DFT results

* HfNb<sub>2</sub>IrO<sub>8</sub> [Cmmm, no. 65], neutral Hf<sub>Nb</sub> center, 24-site supercell, all Δμ = 0 relative to the elemental phases: MACE-MPA-0 (machine-learned potential) defect formation energy -2.8 eV